| crystal | space group | case | theory | distance between K and its nearest neighbor P in the +1 charge state [Å] | K displacement from the ideal lattice site, charge state +1 [Å] | distance between K and its nearest neighbor P in the -1 charge state [Å] | K displacement from the ideal lattice site, charge state -1 [Å] | distance between K and its nearest neighbor P in the -2 charge state [Å] | K displacement from the ideal lattice site, charge state -2 [Å] |
|---|---|---|---|---|---|---|---|---|---|
| ordered In0.5Al0.5P | P-4m2, #115 | substitutional K impurity at the In site (K_In) | r²SCAN | 2.90 | 1.00 | 2.79 | 0.57 | 2.81 | 0.16 |